Calculated properties

formula	space group	system	functional	remark	result
trigonal NbTaMn₄O₉	P3c1	-	r2SCAN	-	ρ 6.045 g/cm^3; nearest-neighbor distance averaged over all atoms 1.998 Å; lattice parameter along the a axis 5.323 Å; c lattice constant 14.28 Å; average nearest-neighbor distance at the 6-coordinate Mn site 2.197 Å
orthorhombic Bi₅InSr₂	Cmmm	under +6.75% shear between [100] and [010]	HSE06	doubtful	mean density of states in a window of roughly ±0.2 eV centred on EF 0.453 states/eV per atom; elastic strain energy 13.20 meV atom⁻¹